Within RPBE ΔSCF on r2SCAN+rVV10 geometries, a surface Pt atom (bonded to 9 Pt, and to Ga of the adsorbate; level with the adsorbate-free surface's top heavy atom; one of 3 alike) beside reacted GaEt3 (split into C2H5Ga (on Pt) and 2 × C2H5 (on Pt)) on bare Pt(111) surface (areal coverage of 0.94 per square nanometer) (remark: its lab check passed, but had no case like this; other products may be lower) is found to have a Pt 4f7/2 binding energy (referenced to the Fermi level, calibrated to one measured line) of 71.02 eV and a Pt 4f7/2 BE shift from the substrate signal of -0.04 eV.